Al5Cu3Ir2 (C2/m, #12), neutral Al vacancy defect (VAl) (next to 5 Al, 4 Cu and 2 Ir), 30-atom supercell, referenced to the pure elements
functional: LDA
remark: doubtful: it includes the strain energy of another functional's geometry
formation energy E_f: 3.0 eV

O5Y2Zr (C2/c, #15), neutral O vacancy defect (VO) (site 3 of 3), 32-atom supercell, referenced to the pure elements
functional: r2SCAN
formation energy E_f: 7.1 eV

V4C3 (Cmmm), neutral C interstitial, 28-atom cell, C-rich
functional: LDA
remark: doubtful: it includes the strain energy of another functional's geometry
formation energy E_f: -1.1 eV

C4NbSi2Ti (P3m1, #156), neutral O at an interstitial site (O_i), 32-atom supercell, referenced to the pure elements
functional: r2SCAN
formation energy E_f: -1.7 eV